DFT results

## Pt4Zn4Ga3 [Immm]
DFT (r2SCAN) results
lightness in the CIE L*a*b* color space: 76
CIELAB red-green coordinate a*: 2
b*: 2
colour coordinate C* (CIELAB): 3

## Ti₂FeGa₂ [I4₁/amd, No. 141]
DFT (r2SCAN) results
lightness in the CIE L*a*b* color space: 80
CIELAB red-green coordinate a*: 2
b*: 3
colour coordinate C* (CIELAB): 4